CsVN2 (Cmce) was studied in DFT (r2SCAN), where its shear modulus equals 14 GPa and its Young's modulus equals 36 GPa.
Co2 Pt1 S3 (P42/mmc) was studied in r2SCAN+rVV10, where its largest atomic moment equals 2.08 μB, its magnetisation equals 0.00 T and its lead of parallel spins over the best other order equals -169 meV per magnetic atom.
Within hybrid DFT (HSE06), Cd1 Mg1 Sn1 (F-43m) is found to have a calculated band gap of 0.00 eV.
Within r2SCAN+rVV10, Al(SeO3)Cl·6H2O (R3) is found to have a formation energy of -1.26 eV per atom.